| Crystal | Symmetry | Case | Theory | Remark | Ionization energy [eV] |
|---|---|---|---|---|---|
| (010)-oriented Rb2Li2GeO4 surface | P-1 | O termination above Rb, from the bulk band edges | DFT-HSE06 | - | 4.73 |
| (001)-oriented Sr2CaSnTe4 surface | P2/m | half a layer of SrSn termination above 2 Te, from the bulk band edges | DFT-HSE06 | - | 3.53 |
| (011)-oriented Pr4N2Te3 surface | Pnma | Te termination above Pr, from the bulk band edges | r2SCAN+rVV10 | 4f levels left out | 4.71 |
| Sr2MgMoO6 | I4/m | (001) surface, ending in Sr2O2 over MgMoO4, from the bulk band edges | DFT-HSE06 | - | 5.42 |
| (100)-oriented MgZnSe2 surface | P-4m2 | MgSe termination above ZnSe, from the bulk band edges | DFT-HSE06 | - | 6.35 |
| (010)-oriented Co2(TeO3)F2 surface | Pnma | F termination above Co, from the bulk band edges | DFT-HSE06 | - | 7.17 |
| (001)-oriented BaCoTeO6 surface | C2 | half a layer of Ba termination above 3 O, from the bulk band edges | DFT-HSE06 | - | 4.76 |
| Ca10(PO4)6Te | P-3 | (10-11) surface, ending in O (out of CaO2) over Ca (out of CaO), O (out of CaO), O, PO, CaO (out of CaO2) and PO2, from the bulk band edges | DFT-HSE06 | - | 5.91 |
| (01-1)-oriented La5Gd3O12 surface | P1 | O termination above LaO2, from the bulk band edges | DFT-HSE06 | - | 5.17 |
| (010)-oriented BaMnS2 surface | Cmcm | S termination above Ba, from the bulk band edges | r2SCAN+rVV10 | - | 5.44 |
| (100)-oriented ZrNF surface | P2_1/c | F termination above Zr, from the bulk band edges | DFT-r2SCAN | - | 7.96 |
| (010)-oriented RbEr2Cu3S5 surface | Cmcm | RbS2 termination above 2 Cu, from the bulk band edges | DFT-r2SCAN | 4f levels left out | 4.32 |
| (103)-oriented SrCu2(BO3)2 surface | I-42m | O termination above Cu, from the bulk band edges | DFT-r2SCAN | - | 4.61 |
| (11-20)-oriented SnNb(PO4)3 surface | R3c | 4 O termination above P and 2 P, from the bulk band edges | DFT-r2SCAN | - | 10.81 |
| (100)-oriented Cu3PSe2S2 surface | Pmn2_1 | S termination above 2 Cu, from the bulk band edges | DFT-r2SCAN | - | 5.80 |
| V2O5 | C2/m | (001) surface, ending in O over V, from the bulk band edges | DFT-HSE06 | - | 9.61 |